DFT results

| compound | symmetry | system | method | remark | result |
|---|---|---|---|---|---|
| zincblende InSb | No. 216 | (110) slab, 6.8 Å thick | DFT-LDA | - | mean nearest-neighbour distance 2.799 angstrom; height difference between the highest and lowest nuclei in the film 5.118 angstrom; minimum nearest-neighbour distance 2.788 angstrom |
| CoSbO4 | I-4m2 | (100) surface, 3.9 Å film | DFT (PBE) | - | mean nearest-neighbour distance 1.905 angstrom; height difference between the highest and lowest nuclei in the film 2.757 angstrom; minimum nearest-neighbour distance 1.848 angstrom |
| InAl$_{2}$N$_{3}$ | No. 36 | (110) slab, 14.7 Å thick | DFT (r2SCAN) | - | mean nearest-neighbour distance 1.908 angstrom; height difference between the highest and lowest nuclei in the film 12.93 angstrom; minimum nearest-neighbour distance 1.787 angstrom |
| MnFe$_{2}$Ni$_{3}$ | No. 10 | (001) slab, 6.1 Å thick | DFT (PBEsol) | - | mean nearest-neighbour distance 2.440 angstrom; height difference between the highest and lowest nuclei in the film 4.152 angstrom; minimum nearest-neighbour distance 2.418 angstrom |
| Mg$_{3}$Zn$_{2}$O$_{5}$ | No. 139 | (110) slab, 6.4 Å thick | DFT (PBEsol) | - | mean nearest-neighbour distance 2.098 angstrom; height difference between the highest and lowest nuclei in the film 4.332 angstrom; minimum nearest-neighbour distance 2.078 angstrom |
| PtAl | No. 123 | (110) slab, 13.7 Å thick | DFT (PBE) | - | mean nearest-neighbour distance 2.635 angstrom; height difference between the highest and lowest nuclei in the film 11.44 angstrom; minimum nearest-neighbour distance 2.564 angstrom |
| TaTiSi$_{2}$ | No. 166 | (11$\bar{2}$0) slab, 3.6 Å thick | DFT (PBEsol) | - | mean nearest-neighbour distance 2.431 angstrom; height difference between the highest and lowest nuclei in the film 2.376 angstrom; minimum nearest-neighbour distance 2.427 angstrom |
| VPtSi | No. 216 | (110) slab, 10.2 Å thick | DFT (PBEsol) | doubtful | mean nearest-neighbour distance 2.442 angstrom; height difference between the highest and lowest nuclei in the film 8.222 angstrom; minimum nearest-neighbour distance 2.360 angstrom |
| ilmenite LiNbO$_{3}$ | - | (10$\bar{1}$1) slab, 17.3 Å thick | DFT (PBE) | - | mean nearest-neighbour distance 1.916 angstrom; height difference between the highest and lowest nuclei in the film 16.67 angstrom; minimum nearest-neighbour distance 1.769 angstrom |
| Co$_{3}$Ge$_{2}$ | No. 187 | (11$\bar{2}$0) slab, 7.7 Å thick | DFT (PBEsol) | - | mean nearest-neighbour distance 2.331 angstrom; height difference between the highest and lowest nuclei in the film 6.103 angstrom; minimum nearest-neighbour distance 2.221 angstrom |
| MoW$_{3}$Se$_{6}$Te$_{2}$ | - | nanosheet | DFT (r2SCAN) | - | mean nearest-neighbour distance 2.564 angstrom; thickness t measured between outermost atomic centres 3.534 angstrom; unit-cell edge length a 6.752 angstrom; lattice parameter b 11.68 angstrom; average distance from W to its 6 nearest neighbors 2.580 angstrom; average distance from Mo to its 6 nearest neighbors 2.597 angstrom |
| HfTiO$_{4}$ | No. 113 | (100) slab, 7.0 Å thick | DFT-LDA | - | mean nearest-neighbour distance 1.887 angstrom; height difference between the highest and lowest nuclei in the film 6.607 angstrom; minimum nearest-neighbour distance 1.795 angstrom |
| TaPbS$_{2}$ | No. 194 | (11$\bar{2}$0) slab, 8.4 Å thick | DFT (PBE) | - | mean nearest-neighbour distance 2.547 angstrom; height difference between the highest and lowest nuclei in the film 6.931 angstrom; minimum nearest-neighbour distance 2.348 angstrom |
| MnFeNi$_{2}$ | No. 119 | (100) slab, 7.1 Å thick | DFT (PBE) | - | mean nearest-neighbour distance 2.455 angstrom; height difference between the highest and lowest nuclei in the film 5.570 angstrom; minimum nearest-neighbour distance 2.414 angstrom |
| TiWGe$_{2}$Si$_{2}$ | No. 22 | (110) slab, 6.2 Å thick | DFT (PBEsol) | - | mean nearest-neighbour distance 2.499 angstrom; height difference between the highest and lowest nuclei in the film 5.707 angstrom; minimum nearest-neighbour distance 2.447 angstrom |
| CoNiSbI | No. 156 | (11$\bar{2}$0) slab, 5.9 Å thick | DFT (PBEsol) | - | mean nearest-neighbour distance 2.473 angstrom; height difference between the highest and lowest nuclei in the film 4.317 angstrom; minimum nearest-neighbour distance 2.415 angstrom |